Computed values

formula & space group & system & theory & remark & valence band maximum below the vacuum level [eV] & measured \\
\hline
NiRhBO$_{5}$ (1 1 0) surface & Cc & terminated by O over B, O and NiO, from the bulk band edges & r²SCAN & - & 7.03 & - \\
K$_{2}$SeBr$_{6}$ (potassium hexabromoselenate) & P4/mnc & (1 0 1) facet, terminated by Br over KBr, from the bulk band edges & r²SCAN+rVV10 & - & 6.52 & - \\
ZnIn$_{2}$SnP$_{4}$ (0 0 1) surface & I$\bar{4}$2m & terminated by a half layer of ZnSn over 2 P, from the bulk band edges & r²SCAN & - & 5.10 & - \\
ordered Ga$_{0.2}$Al$_{0.8}$P (1 5 2) surface & Imm2 & terminated by GaAl$_{4}$P$_{5}$ over GaAl$_{4}$P$_{5}$, from the bulk band edges & r²SCAN & - & 5.87 & - \\
Cu2BeGeS4 & I-42m & (101) surface, ending in half a plane of Be over S, from the bulk band edges & HSE06 & - & 6.20 & - \\
fluorite calcium fluoride (3 3 1) surface & - & terminated by F over Ca, from the bulk band edges & HSE06 & - & 8.99 & CaF2 (Fm-3m): ionisation energy 11.96 eV (printed as work function, counted from valence band top) \\
V$_{4}$SiSe$_{4}$S$_{4}$ (1 1 0) surface & F$\bar{4}$3m & terminated by a half layer of Se$_{2}$S$_{2}$ over V, V$_{2}$SiSe$_{2}$S$_{2}$, V and Se$_{2}$S$_{2}$, from the bulk band edges & HSE06 & - & 5.86 & - \\
CdCl2-type nickel iodide (10$\bar{1}$10) surface & - & terminated by I over Ni, from the bulk band edges & r²SCAN+U+rVV10 & - & 6.03 & - \\
SrMnF$_{6}$ (0001) surface & R$\bar{3}$ & terminated by a half layer of Sr over 3 F, from the bulk band edges & HSE06 & - & 10.20 & - \\
ZnSiAsP & Cc & (20-1) surface, ending in ZnP over SiAs, from the bulk band edges & HSE06 & - & 5.55 & - \\
Rh2O3 & Pbcn & (100) surface, ending in O over Rh, from the bulk band edges & r²SCAN & - & 4.99 & - \\
rhombohedral chromium tribromide (01$\bar{1}$5) surface & - & terminated by Br over Br, from the bulk band edges & HSE06 & - & 7.56 & - \\
TmP$_{5}$ (thulium pentaphosphide) & P2$_{1}$/m & (1 0 $\bar{1}$) facet, terminated by P over TmP$_{2}$, from the bulk band edges & HSE06 & 4f levels left out & 5.35 & - \\
ZnAs2 & P21/c & (001) surface, ending in 2 As over ZnAs, from the bulk band edges & HSE06 & - & 5.24 & - \\
CaFe4O6 & Cmcm & (130) surface, ending in half a plane of CaO over O, from the bulk band edges & r²SCAN+U & - & 3.62 & - \\
CoAs$_{2}$ (cobalt diarsenide) & P2$_{1}$/c & (0 1 0) facet, terminated by As over Co, from the bulk band edges & r²SCAN & - & 5.19 & - \\
Ca3NiMnO6 & R-3c & (10-11) surface, ending in Ca over O, from the bulk band edges & r²SCAN+U & - & 4.72 & - \\
double perovskite calcium orthotellurate (0 0 1) surface & - & terminated by O over O and CaTe, from the bulk band edges & HSE06 & - & 7.01 & - \\
Sc$_{2}$GeS$_{4}$ (0 0 1) surface & Pnma & terminated by Ge over S and S, from the bulk band edges & r²SCAN & - & 5.30 & - \\
Cu$_{2}$In$_{2}$Se$_{3}$S (2 0 $\bar{1}$) surface & C2 & terminated by Se over In, from the bulk band edges & r²SCAN & - & 5.09 & - \\
2H delafossite copper aluminum oxide (10$\bar{1}$0) surface & - & terminated by CuO$_{2}$ over 2 Al, from the bulk band edges & r²SCAN & - & 5.26 & - \\
Mn$_{2}$SiO$_{4}$ (manganese orthosilicate) & Pnma & (1 0 0) facet, terminated by Mn over 2 O, from the bulk band edges & r²SCAN+U & - & 4.76 & - \\
Pr$_{6}$N$_{3}$S$_{4}$Br (1 0 1) surface & Pnma & terminated by S (out of PrNS) over Pr, Pr, S, N, Pr$_{2}$NS$_{2}$, S, Pr, PrN (out of PrNS) and Pr, from the bulk band edges & r²SCAN & 4f levels left out & 5.00 & - \\
TiSn$_{2}$O$_{6}$ (1 0 1) surface & P4$_{2}$/mnm & terminated by O over SnO, from the bulk band edges & HSE06 & - & 8.15 & - \\